DFT results

Compound, Symmetry, Case, Theory, Remark, Result
Ga2V3, -, "(100)-cut slab, about 10 Å thick", DFT-r2SCAN, -, density of states within about 0.2 eV of the Fermi level 0.813 states/eV per atom
trigonal CoIr, P-3m1, -, DFT-r2SCAN, -, density of states within about 0.2 eV of the Fermi level 0.932 states/eV per atom; mean Fermi velocity 3.713 10⁵ m/s; spin polarisation near the Fermi level -7.99 %; largest spin moment on one atom 2.012 μB
molybdenum (Mo), -, "(001)-cut slab, about 8 Å thick", HSE12s, -, density of states within about 0.2 eV of the Fermi level 0.649 states/eV per atom
BiIn2Sr, -, "(100)-cut slab, about 10 Å thick (on the ordered crystal's own axes), with Ga for the outermost In", DFT-r2SCAN, -, density of states within about 0.2 eV of the Fermi level 0.335 states/eV per atom
NbMoO4, I-4m2, "(100) surface, 7.9 Å film", DFT-r2SCAN, -, density of states within about 0.2 eV of the Fermi level 0.228 states/eV per atom
hexagonal RhHfAs, P-62m, "(10-10) surface, 22.9 Å film", MS1, -, density of states within about 0.2 eV of the Fermi level 0.430 states/eV per atom
tetragonal Sn2InY2, P4/mbm, "(100) surface, 3.9 Å film", DFT-HSE06, doubtful, density of states within about 0.2 eV of the Fermi level 0.672 states/eV per atom
tetragonal Au4TiMg, P4/mmm, "(101) surface, 12.7 Å film", MGGAC, -, density of states within about 0.2 eV of the Fermi level 0.754 states/eV per atom
orthorhombic CoCr3, Cmcm, "(001) surface, 6.0 Å film", DFT-r2SCAN, doubtful, density of states within about 0.2 eV of the Fermi level 0.896 states/eV per atom; spin polarisation near the Fermi level 31.06 %; largest spin moment on one atom 2.807 μB
Al8Mo2Nb, -, "(100)-cut slab, about 14 Å thick (on the ordered crystal's own axes)", DFT-HSE06, -, density of states within about 0.2 eV of the Fermi level 0.213 states/eV per atom
hexagonal SnPd2Ca, P63/mmc, "(10-10) surface, 7.9 Å film", HSE12, -, density of states within about 0.2 eV of the Fermi level 0.325 states/eV per atom
PdNb8, -, "(001)-cut slab, about 14 Å thick ({110} on the underlying cubic axes), with Zr for the outermost Nb", DFT-HSE06, -, density of states within about 0.2 eV of the Fermi level 1.088 states/eV per atom
trigonal Ga2Cu3NiHf2, P3m1, "(11-20) surface, 4.1 Å film", DFT-PBEsol, -, density of states within about 0.2 eV of the Fermi level 0.701 states/eV per atom
tetragonal PdTa, P4/nmm, "(110) surface, 9.3 Å film", DFT-HSE06, -, density of states within about 0.2 eV of the Fermi level 0.586 states/eV per atom
monoclinic Zn4Au3Mg, C2/m, "(010) surface, 5.5 Å film", DFT-PBEsol, -, density of states within about 0.2 eV of the Fermi level 0.368 states/eV per atom
cubic dipalladium silicide (Pd2Si), Fm-3m, "(311) surface, 11.9 Å film", DFT-r2SCAN, -, density of states within about 0.2 eV of the Fermi level 0.387 states/eV per atom
orthorhombic Fe2GeO5, Cmcm, "(001) surface, 9.4 Å film", DFT-r2SCAN, -, density of states within about 0.2 eV of the Fermi level 0.201 states/eV per atom; spin polarisation near the Fermi level -80.53 %; largest spin moment on one atom 3.957 μB
tetragonal BiPdMg2, P4/mmm, "(110) surface, 9.3 Å film", DFT-PBEsol, doubtful, density of states within about 0.2 eV of the Fermi level 0.542 states/eV per atom
hexagonal Ir3RuLa2, P63/mmc, "(10-10) surface, 14.1 Å film", DFT-HSE06, -, density of states within about 0.2 eV of the Fermi level 0.555 states/eV per atom
monoclinic RuCuBr6, C2/m, -, r²SCAN+D3(BJ), doubtful, density of states within about 0.2 eV of the Fermi level 0.512 states/eV per atom; spin polarisation near the Fermi level 1.95 %
CaCo2Si2, I4/mmm, "(100) surface, 9.6 Å film", DFT-PBEsol, -, density of states within about 0.2 eV of the Fermi level 0.665 states/eV per atom
monoclinic GaInNAs, Cm, -, DFT-r2SCAN, -, density of states within about 0.2 eV of the Fermi level 0.105 states/eV per atom
monoclinic ZrHf3C2N2, C2/m, -, DFT-HSE06, -, density of states within about 0.2 eV of the Fermi level 0.196 states/eV per atom
Sc4Ag2ZnGa, R-3m, "(11-20) surface, 7.1 Å film", DFT-HSE06, -, density of states within about 0.2 eV of the Fermi level 0.670 states/eV per atom